r2SCAN+rVV10 gives PtZr₂Sb₄ (P2₁/m) a mass per unit volume of 9.02 g cm⁻³, an energy relative to competing phases of 91 meV/atom, a cohesive energy of 4.84 eV/atom and a total DOS at the Fermi energy of 0.37 per eV per atom.
As measured, WTe2 (Pmn21) has a density of 9.4 g/cm³. r2SCAN+rVV10 gives 2H-tungsten ditelluride (P6₃/mmc) (non-spin-polarized) a mass per unit volume of 9.46 g cm⁻³ and a cohesive energy of 4.55 eV/atom.
r2SCAN+U predicts that WMnSrO₆ (P2₁/c) has a mass per unit volume of 6.47 g cm⁻³ and an energy relative to competing phases of 58 meV/atom.
DFT-r2SCAN predicts that ScCu₃O₆ (C2/c) has a mass per unit volume of 5.28 g cm⁻³ and a cohesive energy of 4.63 eV/atom.
DFT-r2SCAN predicts that Ru₂Ti₂Si (C2/m) has a mass per unit volume of 7.60 g cm⁻³, an energy relative to competing phases of 129 meV/atom, a cohesive energy of 6.09 eV/atom and a total DOS at the Fermi energy of 0.33 per eV per atom.
DFT-r2SCAN gives TaSrSO₇ (P1) a mass per unit volume of 4.95 g cm⁻³, an energy relative to competing phases of 173 meV/atom and a cohesive energy of 5.62 eV/atom.
DFT-r2SCAN gives Pd₃La₃Ge (Imm2) a mass per unit volume of 7.73 g cm⁻³, an energy relative to competing phases of 37 meV/atom, a cohesive energy of 4.88 eV/atom and a total DOS at the Fermi energy of 0.53 per eV per atom.
DFT-r2SCAN predicts that CuCaAs (P4/nmm) has a mass per unit volume of 5.11 g cm⁻³, an energy relative to competing phases of 94 meV/atom and a cohesive energy of 3.81 eV/atom.
r2SCAN+U predicts that FeYCaO₄ (P4/nmm) has a mass per unit volume of 4.80 g cm⁻³ and an energy relative to competing phases of 89 meV/atom.
DFT-r2SCAN gives PdFeAs (I4̄m2) a mass per unit volume of 8.13 g cm⁻³, a cohesive energy of 3.99 eV/atom and a total DOS at the Fermi energy of 0.692 per eV per atom.
r2SCAN+rVV10 gives Al₃LaTe₆ (C2/c) a mass per unit volume of 4.94 g cm⁻³.
DFT-r2SCAN gives Be₈SiB₄ (R3m) a mass per unit volume of 2.31 g cm⁻³, an energy relative to competing phases of 99 meV/atom and a cohesive energy of 4.56 eV/atom.